Simulation summary

[r²SCAN-D4//ωB97X-D3(BJ)] bond scission in a free Al(NCO)₂ molecule to form Al(NCO) and NCO (remark: not checked against measurements): dissociation energy at 0 K = 3.46 eV
[scalar-relativistic CCSD(T)] As–As pair (neutral atoms, isolated), lowest electronic state found, head-on collision, by centre-of-mass energy (remark: not checked against measurements): internuclear separation at closest approach for E = 1 eV = 1.673 Å, internuclear separation at closest approach for E = 3 eV = 1.616 Å, internuclear separation at closest approach for E = 10 eV = 1.483 Å, internuclear separation at closest approach for E = 30 eV = 1.291 Å, internuclear separation at closest approach for E = 100 eV = 1.031 Å, internuclear separation at closest approach for E = 300 eV = 0.809 Å
[optB88-vdW//rev-vdW-DF2] CHCHCHCHC* → CCHCHCHC* + H* on Co(0001) (remark: not checked against measurements): reaction energy relative to isolated adsorbed species, without coadsorbate interactions = -0.40 eV
[HSE06+rVV10 on r²SCAN+rVV10 geometries] one Ta atom on free-standing monolayer 1T-SnS2 with two S vacancies, one in each face and as close as they can be, where it lands, in a periodic sheet of 46 atoms: HOMO energy referenced to vacuum at the atom-bearing face = -5.77 eV, energy of the lowest unoccupied state referenced to the atom-side vacuum level = -5.08 eV
[r²SCAN molecular dynamics] chlorinated monoclinic HfO2(-111), with 2.3 terminal Cl and 6.9 bridging Cl per nm², one impact of a neutral 25 eV Ar atom, incident along the normal, aimed at a point 0.1 Å from the highest Hf atom, on a line that passes 0.10 Å from Hf at the top and 1.27 Å from O 1.5 Å below the top, slab at 0 K (remark: one trajectory, not a mean): max. recoil energy (target Cl atoms) = 1.83 eV
[PBEsol] CuInP₂S₆-type monolayer CuInP₂S₆, in a form with no polar shift, on the polar form's lattice (remark: not checked against measurements): energy difference from the polar phase = 227.60 meV per 10-atom cell
[PBEsol] otherwise H-passivated Si(001)-(2×1) surface, band of the umbrella of SiH3 bonded to Ge (one mode per cell) at the reacting site after the step SiH3Cl(g) → SiH3* + Cl* (at the two atoms of one dimer (bare Ge and bare Ge)), 2.4 nm² cell (remark: the product may have lower forms): harmonic frequency = 794 cm^-1
[r²SCAN with HSE06 band edges] anatase TiO2 (I41/amd), Nb on Ti's site (remark: a further charge may be stable; this method missed its lab check): max. stable charge state q = 1 e, minimum stable charge state = 0.00 e
[transition-state theory on ωB97M-V//PBE0-D3(BJ)] gas-phase reaction ZrCp2(NMe2)2 → ZrCp2H(NMe2) + MeN=CH2 (remark: not checked against measurements): base-10 logarithm of the high-pressure limiting rate constant (in s⁻¹) at 200 °C = -9.3, base-10 logarithm of the high-pressure limiting rate constant (in s⁻¹) at 300 °C = -5.4, base-10 logarithm of the high-pressure limiting rate constant (in s⁻¹) at 400 °C = -2.7
[ωB97M-V//ωB97X-D3(BJ)] gaseous IrO2I, name: iododioxoiridium (remark: not checked against measurements; spin-contaminated; probably a little low, as the bonds to iodine come out too short): anion vertical detachment energy = 3.05 eV
[ωB97X-D3(BJ)] gaseous Mo(CO)2(PH3)⁺, doublet, cation of: dicarbonyl(phosphine)molybdenum (remark: a ground state's spin is unsure): stockholder (Hirshfeld) charge on Mo = 0.65 e, Hirshfeld charge on each CO ligand = -0.01 e, sum of Hirshfeld atomic charges over the phosphine ligand = 0.38 e, net Hirshfeld spin population at the Mo site = 0.81, Hirshfeld spin density on each carbonyl ligand = 0.06, Hirshfeld spin population on the PH₃ ligand = 0.07
[ωB97M-V//ωB97X-D3(BJ)] unimolecular decomposition MoF₂Cl₃⁻ → F⁻ + MoFCl₃ in vacuum (remark: not checked against measurements): ΔE of dissociation at 0 K = 4.21 eV
[r²SCAN] amorphous In-Ga-Zn-O (In:Ga:Zn = 3:2:1), O atom (bonded to 2 Ga; 2.80 Å from the defect) at an O vacancy holding two H (charge 0; as two H on metals; the missing O was bonded to 2 In, 1 Ga and 1 Zn; nearest metals Zn at 1.9 Å, Ga at 2.1 Å, In at 2.5 Å, In at 3.1 Å and In at 3.6 Å) (remark: not checked against measurements; a learned potential made the glass; with the core hole its sign may differ): ΔEB(O 1s, initial state) with respect to the pristine-film O average = -0.23 eV, defect-induced initial-state shift in the O 1s binding energy of the same atom = -0.22 eV
[PBEsol ΔSCF on r²SCAN+rVV10 geometries] Ru(0001) slab with an ordered (2×2) overlayer of O adatoms in threefold hcp positions (¼ monolayer), surface Ru atom (bonded to H and 9 Ru; 1.2 Å below the adsorbate-free surface's top heavy atom) beside intact adsorbed C2H6, coverage 0.99 per nm²: Ru 3d5/2 core-electron binding energy (CEBE) from EF on a scale anchored to one measured line = 279.62 eV, Ru 3d5/2 CLS relative to the substrate component = -0.38 eV
[ωB97M-V//ωB97X-D3(BJ)] gas-phase ion-pair formation e⁻ + AsH(OMe) → As(OMe)⁺ + H⁻ + e⁻ (remark: not checked against measurements): thermochemical threshold Eth(0 K) = 10.03 eV
[PBEsol] (101)-oriented alpha-cristobalite SiO₂ with 4.9 Q3 Si-OH surface sites per nm², band of the bend of CH bonded to two C and Hf (the 6th highest in wavenumber of 6 such; 3 modes per cell) at the reacting site after the step O-H* + HfCp(NMe2)3 → O-Hf(C5H5)(NMe2)2* + HNMe2, 1.6 nm² cell (remark: such values missed their lab check in r2SCAN+rVV10; the product may have lower forms): intensity-weighted average harmonic wavenumber = 792 cm^-1
[scalar-relativistic r²SCAN] isolated system of one neutral argon atom and one neutral niobium atom, lowest electronic state found, spin-unrestricted: total spin squared ⟨S²⟩ at an interatomic distance of 1.2 Å = 8.76, total spin squared ⟨S²⟩ at an interatomic distance of 1.3 Å = 3.76, total spin squared ⟨S²⟩ at an interatomic distance of 1.4 Å = 8.75, total spin squared ⟨S²⟩ at an interatomic distance of 1.5 Å = 8.75, total spin squared ⟨S²⟩ at an interatomic distance of 1.6 Å = 8.76, total spin squared ⟨S²⟩ at an interatomic distance of 1.8 Å = 8.75
[RPBE//rev-vdW-DF2] the reaction TiCpNCl* → TiCpCl* + N* on N/Ti-terminated TiN(100) (remark: this method puts whole depositions too far uphill): reaction energy relative to isolated adsorbed species, without coadsorbate interactions = 2.47 eV
[r²SCAN] MgAl2O4 spinel (Fd-3m), interstitial Mo (remark: this charge state isn't settled): Mo–O nearest-neighbour bond length for charge -1 = 1.94 Å, Mo–O nearest-neighbour bond length for charge -2 = 2.02 Å
[HSE06 on r²SCAN geometries] reduced-density amorphous InGaZnO₄ (ρ = 4.75 g cm⁻³), O atom (bonded to 2 In and 1 Zn; 3.70 Å from the defect) at interstitial H (charge -1; as a hydroxyl; nearest metals Ga at 2.4 Å, Zn at 2.6 Å, In at 2.8 Å, Zn at 3.3 Å and Zn at 3.4 Å) (remark: such values missed their lab check; a learned potential made the glass; metals trap two of the electrons, and in HSE06 such forms are almost never as stable as charge +1; includes a lasting rearrangement of the glass): ¹⁷O quadrupole coupling constant (C_Q) = 3.06 MHz
[transition-state theory on RPBE//r²SCAN+rVV10] otherwise H-passivated Si(001)-2×1 surface, reaction SiH3CH3(g) → SiH3* + CH3* (dissociative adsorption) at neighbouring atoms of two dimers in one row (bare Ge and bare Ge), 2.36 nm² cell (remark: r2SCAN+rVV10 missed its lab check on barriers): log10 of the number of barrier crossings per second per free site from the gas at 1 Torr, 400 °C = -9.0, log10 of the number of barrier crossings per second per free site from the gas at 1 Torr, 600 °C = -6.5, log10 of the number of barrier crossings per second per free site from the gas at 1 Torr, 800 °C = -4.9, log10 of the number of barrier crossings per second per free site from the gas at 1 Torr, 1000 °C = -3.8
[transition-state theory with Eckart tunneling on r²SCAN-D4//ωB97X-D3(BJ)] gas-phase ligand exchange Ru(C2H5)Cp(CO)2 + Al(CH3)2Cl → RuCpCl(CO)2 + Al(C2H5)(CH3)2 (remark: not checked against measurements): log10(k∞/cm³ molecule⁻¹ s⁻¹) at 100 °C = -33.7, log10(k∞/cm³ molecule⁻¹ s⁻¹) at 200 °C = -30.0, log10(k∞/cm³ molecule⁻¹ s⁻¹) at 300 °C = -27.5, log10(k∞/cm³ molecule⁻¹ s⁻¹) at 400 °C = -25.7
[r²SCAN] amorphous In-Ga-Zn-O (In:Ga:Zn = 4:2:3), O atom (bonded to 1 In and 3 Zn; 3.72 Å from the defect) at interstitial H (charge -1; as a hydroxyl; nearest metals Ga at 2.3 Å, Zn at 2.5 Å, Zn at 2.5 Å, Zn at 2.5 Å and Ga at 2.6 Å) (remark: such values missed their lab check; a learned potential made the glass; it may ionize in a larger cell; metals trap two of the electrons, and in HSE06 such forms are almost never as stable as charge +1): ¹⁷O quadrupole coupling constant (C_Q) = -2.51 MHz, EFG asymmetry parameter η = 0.55
[RPBE on rescaled rev-vdW-DF2 geometries] As in place of one Si atom 1.9 Å below the Si-terminated PtSi(011) surface, axes b < a < c (remark: the same calculation in rev-vdW-DF2 missed its lab check on pure metals; metastable, as the impurity lies lower away from the site): ΔE for host + AsH₃(g) → host with As in place of one Si + 3/2 H₂(g) + Si(s) = 0.69 eV, impurity segregation energy, E(this site) − E(same site type 5.1 Å deep) = -0.10 eV